Computed values

We ran DFT (PBEsol) on antifluorite dilithium sulfide and found that its frequency of the lowest Γ-point optical mode (negative values denote imaginary frequencies) is 338.0 cm^-1, its ε∞ (isotropic average) is 3.976, its direction-averaged n(0) is 1.994 and its birefringence (ne − no) is 0.000.
We ran PBE+U on orthorhombic ferrous selenate (Cmcm) (remark: not the ground state) and found that its net magnetic moment μ is 0.67 μB/atom.
We ran DFT (PBE) on rhombohedral tetraaluminium tricarbide (+0.8% equibiaxial strain in (0001)) and found that its ε⊥ (normal to the (0001) plane) is -0.233 %.
When In0.4Ga0.6P (alloy, F-43m) is measured, the optical gap is 1.85 eV (continuous film 3-3.5 nm thick on GaP(111), made by In ion implantation and annealing, optical absorption edge extrapolation). We ran DFT (PBEsol) on rhombohedral ordered In₀.₄Ga₀.₆P (R3m) (-2.25% equibiaxial strain in (0001)) and found that its calculated band-gap energy is 0.87 eV.
We ran TPSS on tetragonal TiWPtAl (P4mm) and found that its calculated band-gap energy is 0.00 eV.
We ran HSE06@PBE on monoclinic GeSi₂N₄ (P2₁/m) (+1.6% biaxial strain parallel to (001), zero out-of-plane strain) and found that its calculated Eg (direct) is 4.844 eV.
When GeSiO4 (C2) is calculated with DFT-LDA (remark: doubtful), the angle β between the conventional lattice vectors a and c is 91.51 degrees and the mean distance between the germanium site and the 4 closest atoms is 1.743 Å.
When trigonal SnZn₃O₄ (P3m1) (at 8 GPa) is calculated with DFT (PBEsol), the change in cell volume is -6.436 %.